First-principles data

tetragonal CsKS [P4/nmm] | r2SCAN+D3(BJ) | cell volume per atom 35 A^3/atom
monoclinic PtSTe [C2/m], Pt_{Te}^{×} defect, supercell of 36 atoms | rVV10 | N(E) within ~0.4 eV of EF 0.301 states/eV per atom
orthorhombic As6In8PSb [Fmm2], P_{As}^{×} defect (site 1 of 2), supercell of 32 atoms | HISS | theoretical maximum bandgap in the neighbourhood of the Fermi energy 0.720 eV | theoretical energy gap between occupied and unoccupied states 0.720 eV
rhombohedral Ga3Pu2Zn [R-3m] | HSE (remark: doubtful: it includes the strain energy of another functional's geometry) | ΔE_mix vs. Fd-3m PuZn2 and Fd-3m PuGa2 -64.02 meV atom⁻¹
ordered AuBr0.5I0.5, ultrathin sheet | HSE (remark: doubtful) | ionisation energy 5.5 eV
orthorhombic In3Te [Pnma] | GGA-PBEsol | cell volume per atom 28 A^3/atom
hexagonal AgCa2Pd3 [P6_3/mmc], V_{Pd}^{×} defect, 36-site supercell, all Δμ = 0 relative to the elemental phases | r²SCAN | E_f 1.9 eV
rhombohedral GeMgO6Sc2 [R3] | MACE-MPA-0 (machine-learned potential) | G_VRH 85.43 GPa | isotropic Young's modulus in the Voigt–Reuss–Hill (VRH) scheme 216.3 GPa | elastic constant C11 294.9 GPa | elastic constant C12 125.0 GPa | elastic constant C13 81.76 GPa | elastic constant C33 238.4 GPa
cubic H6Na2Pd [Fm-3m], (1 1 1) slab, 4.2 Å thin film | HSE06+BSE | binding energy of the lowest Q = 0 exciton 2.264 eV
triclinic Ge2Si5Sn5 [P1], V_{Ge}^{×} defect (next to 2 Si and 2 Sn), 24-site supercell, all Δμ = 0 relative to the elemental phases | r²SCAN (remark: doubtful) | E_f 2.2 eV
triclinic CoLa2NiO5 [P-1] | HSE | E_f -2.5 eV/atom
Y5Au2Sb [I4/mcm], Ag substituting for Au, 1 in 8 | optB88-vdW | N(E) within ~0.4 eV of EF 0.935 states/eV per atom
monoclinic C4Hf3Mo2N2Ti [C2] | HSE | theoretical E_gap 0.0 eV
tetragonal Cu2GeMgSe4 [I-42m], (1 0 0) slab, 14.3 Å thin film | r²SCAN | electron affinity 5.2 eV
tetragonal AuCu4 [I4/mmm] | PET-OMat-S (machine-learned potential) | E_f 0.0 eV/atom
NbCr2SeS5 [Cm] | r2SCAN+rVV10 | magnetic moment 0.6 μB/atom